First-principles data

hybrid DFT (HSE06) predicts that the (0 1 0) face of ordered Si₀.₂₅Ge₀.₇₅ [Imm2, #44] (19.6 Å thick hydrogen-passivated film) has a calculated band gap of 0.9 eV.
DFT (r2SCAN) gives the (1 0 0) face of NbAsP [C2/m, #12] (d_slab = 11.9 Å) a work function φ of 3.7 eV.